formula; space group; system; theory; remark; result
hydroxylated monoclinic HfO2(-111), with 2.3 terminal OH and 2.3 bridging OH per nm²; -; "band of the Hf-O stretch of O bonded to Hf and Si (mixed with the skeletal bend at Si bonded to three C and O; one mode per cell) at the reacting site after the step O-H* + SiMe3Cl → O-SiMe3* + HCl, 1.3 nm² cell"; PBEsol; "such values missed their lab check in r2SCAN+rVV10; the product may have lower forms; less sure, as it couples to atoms that were held"; harmonic vibrational frequency 410 1/cm
free-standing (011) slab of polar orthorhombic (Pca21) ZrO2 with 8 cation layers; -; bulk polarization along c, 1×2 supercell, OH⁻ on the positive termination and H⁺ on the negative one, each at a coverage of 1 per 76 Å² cell; r2SCAN on r2SCAN+rVV10 geometries; not checked against measurements; relative energy of the parent bulk polymorph, referenced to bulk monoclinic P21/c 50.0 meV per cation
4H-SiC; P63mc; Co on Si's site, on the 2b site with 4 C neighbours at a mean 1.89 Å; r2SCAN with HSE06 band edges; "less sure for a partly filled d or f shell; the host's gap may be too narrow; this method missed its lab check"; "transition level ε(+/0) measured from the VBM 1.31 eV; transition level ε(+/0) measured down from the CBM 1.83 eV; transition level ε(0/-) measured from the VBM 1.72 eV; transition level ε(0/-) measured down from the CBM 1.42 eV; transition level ε(-/2-) measured from the VBM 2.21 eV; transition level ε(-/2-) measured down from the CBM 0.93 eV"
indium gallium oxide (amorphous, 2 In per 1 Ga); -; "O atom (bonded to 3 In; 3.55 Å from the defect) at an O vacancy holding one H (charge -1; as H on metal; the missing O was bonded to 3 In and 1 Ga; nearest metals In at 1.7 Å, Ga at 2.2 Å, In at 2.2 Å, Ga at 2.5 Å and Ga at 3.5 Å)"; r2SCAN; "such values missed their lab check; a learned potential made the glass; metals trap two of the electrons, and in HSE06 such forms are almost never as stable as charge +1; the sign means little, as η is near 1"; "¹⁷O quadrupolar coupling constant C_Q 3.29 MHz; electric-field-gradient (EFG) asymmetry η 0.90"